(101)-oriented alpha-cristobalite SiO2 with 4.9 Q3 Si-OH surface sites per nm², band of the umbrella of CH3 bonded to O (mixed with the antisymmetric deformation of CH3 bonded to O; 3 modes per cell) at the reacting site after the step O-H* + Si(nPr)(OMe)3 → O-Si(nPr)(OMe)2* + MeOH, in-plane cell area of 1.6 nm² / rev-vdW-DF2 (remark: not checked against measurements; the product may have lower forms) / infrared intensity (per cell, field normal to the surface): 2.9 km/mol
bare Ru(0001), band of the rock of CH3 bonded to Al (mixed with the Al-C stretch of CH3 bonded to Al; the higher in wavenumber of 2 such; one mode per cell) at the reacting site after the step AlMe3 → AlMe2* + Me*, 1.0 nm² cell / rev-vdW-DF2 (remark: not checked against measurements; the product may have lower forms) / infrared intensity (per cell, field normal to the surface): 13 km/mol
amorphous InGaZnO4 with a surface OH density of 6.9 nm⁻², band of the Si-H stretch of SiH3 bonded to O (the 2nd highest in wavenumber of 3 such; one mode per cell) at the reacting site before the step O-H* + O-SiH3* → (O)2SiH2* + H2 (earlier: SiH3(NiPr2) binds at O-H and loses NiPr2 as HNiPr2), in-plane cell area of 1.2 nm² / DFT-PBEsol (remark: not checked against measurements; one small patch, and a learned potential made the glass; rough, from few k-points) / infrared intensity (per cell, summed over both in-plane directions): 57 km/mol
(2×2)-O/Ir(111), 0.25 ML in fcc hollow sites, band of the C-C stretch of CH bonded to two C and Ru (the lower in wavenumber of 2 such; 2 modes per cell) at the reacting site after the step RuCp2 → C10H9Ru* + H* (RuCp2 dissociates at a C-H bond of a ring), in-plane cell area of 1.0 nm² / DFT-PBEsol (remark: not checked against measurements; the product may have lower forms) / infrared intensity (per cell, field normal to the surface): 0.6 km/mol
clean Ge(001)-2×1, band of the symmetric B-H stretch of BH2 bonded to two Ge (one mode per cell) at the reacting site after the step BH3(g) → BH2* + H* (at the two atoms of one dimer (bare Ge and bare Ge)), 2.6 nm² cell / rev-vdW-DF2 (remark: not checked against measurements; other bonds also changed, which the equation doesn't show; the product may have lower forms) / infrared intensity (per cell, field normal to the surface): 16 km/mol
OH/H-terminated Si(100)-(2×1) (one of each per dimer, all OH on the same side of the dimer row), band of the bend of SiH bonded to three Si (4 modes per cell) at the reacting site before the step O-H* + O-MoO2Cl* → (O)2MoO2* + HCl (earlier: MoO2Cl2 binds at O-H and loses Cl as HCl), in-plane cell area of 1.2 nm² / DFT-PBEsol (remark: not checked against measurements; another conformer than in r2SCAN+rVV10) / infrared intensity (per cell, field normal to the surface): 0.4 km/mol
HfO2(-111) (monoclinic, hydroxylated, terminal OH 2.3/nm², bridging OH 2.3/nm²), band of the bend of OH bonded to two Hf (the highest in wavenumber of 7 such; one mode per cell) at the reacting site before the step O-H* + O-Hf(OH)3* → (O)2Hf(OH)2* + H2O (earlier: HfCl4 binds at O-H and loses Cl as HCl, then H2O replaces the grafted group's Cl with OH, releasing HCl (three times)), in-plane cell area of 1.3 nm² / r2SCAN+rVV10 (remark: not checked against measurements) / infrared intensity (per cell, field normal to the surface): 1.0 km/mol
bare (111)-oriented Rh, band of the C-O stretch of O bonded to C and Rh (one mode per cell) at the reacting site after the step CoCp(CO)2 → Co(C5H5)(CO)* + CO*, in-plane cell area of 1.0 nm² / DFT-PBEsol (remark: not checked against measurements; the product may have lower forms) / infrared intensity (per cell, field normal to the surface): 13 km/mol
α-Al2O3(0001) (hydroxylated, bridging OH: 15.3 nm⁻²), band of the Al-O stretch of OH bonded to two Al (mixed with the rock of CH3 bonded to Si; antisymmetric Si-C stretch of CH3 bonded to Si; one mode per cell) at the reacting site before the step O-SiMe3* + ZnEt2 → O-ZnEt* + SiMe3Et (earlier: SiMe3(NMe2) binds at O-H and loses NMe2 as HNMe2), in-plane cell area of 1.4 nm² / DFT-PBEsol (remark: not checked against measurements) / infrared intensity (per cell, field normal to the surface): 2.0 km/mol
(0001) face of beta-Si3N4 carrying 6.0 NH2 sites and 6.0 NH sites per nm², band of the bend of CH bonded to two C and Ru (the 5th highest in wavenumber of 7 such; one mode per cell) at the reacting site after the step Ru(chd)(CO)3 → Ru(chd)(CO)2* + CO (chd = 1,3-cyclohexadiene), in-plane cell area of 1.5 nm² / r2SCAN+rVV10 (remark: not checked against measurements; the product may have lower forms) / infrared intensity (per cell, field normal to the surface): 0.4 km/mol
bare (111)-oriented Al, band of the symmetric Al-Mo stretch of Mo bonded to four Al and four Cl (mixed with the motion of the slab's own bonds; Al-Cl stretch of Cl bonded to Al and Mo; one mode per cell) at the reacting site before the step MoCl4* → MoCl3* + Cl* (earlier: MoCl5 dissociates at its bond to Cl), in-plane cell area of 1.1 nm² / r2SCAN+rVV10 (remark: not checked against measurements) / infrared intensity (per cell, field normal to the surface): 1.3 km/mol
cubic (zinc-blende) ZnS(110) with H2S adsorbed two-thirds molecularly and one-third dissociatively as SH and H, at one molecule per surface Zn site, band of the wag of SH2 bonded to Zn (mixed with the rock of SH2 bonded to Zn; the higher in wavenumber of 2 such; one mode per cell) at the reacting site after the step S-H* + SiMe3(NMe2) → S-SiMe3* + HNMe2, in-plane cell area of 1.2 nm² / DFT-PBEsol (remark: not checked against measurements; the product may have lower forms; rough, from few k-points) / infrared intensity (per cell, summed over both in-plane directions): 13 km/mol
hydroxyl-bearing (111) face of Y2O3 (bixbyite structure) with 3.1 OH per nm² in bridging sites, band of the bend of OH bonded to three Y (the higher in wavenumber of 2 such; one mode per cell) at the reacting site before the step O-H* + SiMe3(NMe2) → O-SiMe3* + HNMe2, in-plane cell area of 1.9 nm² / DFT-PBEsol (remark: not checked against measurements; rough, from few k-points) / infrared intensity (per cell, summed over both in-plane directions): 110 km/mol